Simulation summary

Within PET-OMat-S (machine-learned potential), PbInSb2 (R-3m) is found to have an enthalpy of formation of 0.04 eV/atom.